According to HSE06 hybrid DFT, KNa<sub>2</sub>TiCl<sub>6</sub> in P1 has a calculated E<sub>gap</sub> of 2.74 eV.

At the HSE06 hybrid DFT level, CaIn<sub>2</sub>As<sub>2</sub> in P6<sub>3</sub>/mmc shows a calculated E<sub>gap</sub> of 0.56 eV.

According to HSE06 hybrid DFT, LiAgC<sub>2</sub> in P-6m2 has a calculated E<sub>gap</sub> of 2.25 eV.

At the r2SCAN meta-GGA level, SrMnAl<sub>9</sub> in P6<sub>3</sub>/mmc shows a calculated E<sub>gap</sub> of 0.00 eV.